First-principles data

amorphous 69.4SiO$_{2}$-10.8B$_{2}$O$_{3}$-3.1BaO-10.4Na$_{2}$O-6.3K$_{2}$O (mol%)
functional: r2SCAN+rVV10
remark: a learned potential made the glass
longitudinal speed of sound: 4.65 km/s
transverse speed of sound: 2.80 km/s

amorphous Al$_{0.8}$B$_{0.2}$O$_{1.018}$N$_{0.321}$
functional: r2SCAN+rVV10
remark: a learned potential made the glass
longitudinal speed of sound: 8.07 km/s
transverse speed of sound: 4.42 km/s

amorphous Si$_{0.7}$B$_{0.3}$O$_{0.868}$N$_{0.655}$
functional: r2SCAN+rVV10
remark: a learned potential made the glass
longitudinal speed of sound: 7.75 km/s
transverse speed of sound: 4.48 km/s

amorphous (SiO$_{2}$)$_{0.734}$(B$_{2}$O$_{3}$)$_{0.146}$(P$_{2}$O$_{5}$)$_{0.12}$
functional: r2SCAN+rVV10
remark: a learned potential made the glass
longitudinal speed of sound: 4.96 km/s
transverse speed of sound: 2.93 km/s

amorphous Si$_{0.5}$Ca$_{0.27}$B$_{0.14}$Y$_{0.09}$O$_{0.824}$N$_{0.527}$
functional: r2SCAN+rVV10
remark: a learned potential made the glass
longitudinal speed of sound: 6.51 km/s
transverse speed of sound: 3.55 km/s

amorphous (B$_{2}$O$_{3}$)$_{0.209}$(SiO$_{2}$)$_{0.392}$(CaO)$_{0.342}$(Al$_{2}$O$_{3}$)$_{0.057}$
functional: r2SCAN+rVV10
remark: a learned potential made the glass
longitudinal speed of sound: 5.63 km/s
transverse speed of sound: 3.16 km/s

amorphous (SiO$_{2}$)$_{0.642}$(B$_{2}$O$_{3}$)$_{0.185}$(CaO)$_{0.123}$(La$_{2}$O$_{3}$)$_{0.049}$
functional: r2SCAN+rVV10
remark: a learned potential made the glass
longitudinal speed of sound: 4.83 km/s
transverse speed of sound: 2.83 km/s

amorphous Si$_{0.69}$Zr$_{0.24}$B$_{0.07}$O$_{0.786}$N$_{0.786}$
functional: r2SCAN+rVV10
remark: a learned potential made the glass
longitudinal speed of sound: 6.99 km/s
transverse speed of sound: 3.93 km/s